| compound | symmetry | system | method | density of states within about 0.4 eV of the Fermi energy [states/eV per atom] |
|---|---|---|---|---|
| ScRhAu2 intermetallic | #123 | - | r2SCAN-L | 0.184 |
| Hf4PtAu7Al4 intermetallic | #216 | distant pair | r2SCAN | 0.286 |
| LaRuNAs | #129 | neutral interstitial La, 32 atoms/cell | TM | 0.314 |
| ZrNb3C3 | R3m | - | r2SCAN | 0.519 |
| Zr2AuAg intermetallic | #139 | Cd substitutional on Ag, 1 of 8 replaced | PBEsol | 0.916 |
| Zn3In2Ge3N8 | #35 | neutral In vacancy (site 2 of 2), 32 atoms/cell | HSE06 | 0.147 |
| TaIr | Pmma | Cd substituting for Ir (site 2 of 2), 1 in 12 | vdW-DF-cx | 0.766 |
| Sc2GeSe | #123 | - | HSE06 | 0.177 |
| CaCu2Ga3 | P6/mmm | Pd substituting for Cu, 1 in 12 | r2SCAN | 0.258 |
| Ir | - | - | HSE03 | 0.739 |
| TaZn2Al5 intermetallic | #12 | - | vdW-DF-cx | 0.368 |
| titanium tin tantalum sulfide (TiSn2TaS8) | - | neutral S vacancy (next to 2 Sn and 1 Ti) in a sheet, 36 atoms/cell | LDA | 0.154 |
| Ta3W3S6SbTe5 | #8 | distant pair | r2SCAN+D3(BJ) | 0.473 |
| TaNi6Ga | P4/mmm | - | r2SCAN | 0.426 |
| ZrTiSe4 | P2/m | W substituting for Ti, 1 in 4 | r2SCAN+rVV10 | 0.373 |
| NbAgIn2 intermetallic | #123 | - | r2SCAN | 0.319 |